Task: estimate the RPBE ΔSCF on r2SCAN+rVV10 geometries result for a surface Ta atom (bonded to 5 N, and to C of the adsorbate; 0.6 Å below the adsorbate-free surface's top heavy atom; one of 2 alike) beside intact adsorbed benzene on structurally distorted (100)-oriented cubic TaN with a bare surface (0.65 nm⁻² coverage) (remark: its lab check passed, but had no case like this; the thin slab distorts; the surface is metastable, as it has a lower form; the slab is probably too thin, so it may be 0.4 eV off).
Answer: tantalum 4f7/2 core-electron binding energy shift (ΔCEBE) from the same level in the substrate -0.25 eV